Computed values

[r²SCAN+rVV10] pristine anatase TiO₂(101), Hf atom (in C4H12HfN2; bonded to 2 N, and to 4 O of the surface) of the adsorbed product of the step Hf(NMe2)3* → Hf(NMe2)2* + NMe2* (earlier: Hf(NMe2)4 dissociates at its bond to NMe2), adsorption density 0.86 nm⁻² (remark: the product may have lower forms): shortest bond length Hf-N = 2.04 Å, longest bond length Hf-N = 2.24 Å, shortest bond length Hf-O (to the surface) = 2.07 Å, longest bond length Hf-O (to the surface) = 2.20 Å, height above the adsorbate-free surface's top heavy atom = 1.1 Å
[r²SCAN+rVV10] OH-terminated β-Ga₂O₃(010) with 5.8 terminal and 5.8 bridging hydroxyls per nm², Hf atom (in C8H26HfN4; bonded to 4 N, and to 2 O of the surface) of reacted Hf(NMe2)4 (turned into C8H26HfN4 (with H2 from the slab, on O)), adsorption density 0.73 nm⁻² (remark: other products may be lower): shortest bond length Hf-N = 2.09 Å, longest bond length Hf-N = 2.33 Å, bond length Hf-O (to the surface) = 2.20 Å, height above the adsorbate-free surface's top heavy atom = 1.1 Å